Computed values

SrTe2 (Pa-3), (001) surface, 11.9 Å film; HSE06@PBE; ionization potential (IP): 5.41 eV
CdBrI (P3m1), sheet, 2 layers; PBE+D3(BJ) (remark: doubtful); ionization potential (IP): 6.49 eV
chalcopyrite CdGeAs₂, (110) slab, 6.3-Å-thick slab; PBEsol; ionization potential (IP): 5.10 eV
Cs2PtH3F3 (Fmm2), (110) surface, 9.3 Å film; HSE06; ionization potential (IP): 6.34 eV
Cd4S3Se (Cm), (010) surface, 4.2 Å film; PBE0@PBE; ionization potential (IP): 7.12 eV
MgZnO2 (P4/mmm), (110) surface, 12.6 Å film; HSE06@PBE; ionization potential (IP): 5.81 eV
CsGeBr₂Cl (Cm, No. 8), (010) slab, 4.0-Å-thick slab; BLYP; ionization potential (IP): 5.74 eV
ferroelectric LiNbO₃ (R3c, No. 161), (112̄0) slab, 10.4-Å-thick slab; PW91; ionization potential (IP): 6.74 eV
Pb₃Sn₂SeTe₄ (I4mm, No. 107), (100) slab, 8.9-Å-thick slab; HSE06; ionization potential (IP): 4.74 eV
Ga₄TeSeS₂, neutral tellurium-on-selenium antisite (Te_Se) in a sheet, 32 atoms/cell; r²SCAN (remark: doubtful); ionization potential (IP): 5.72 eV
tetragonal SiS₂, (110) slab, 7.6-Å-thick slab; PBE0@PBE; ionization potential (IP): 7.86 eV
NbNO (I41md), (110) surface, 5.6 Å film; PBEsol; ionization potential (IP): 6.43 eV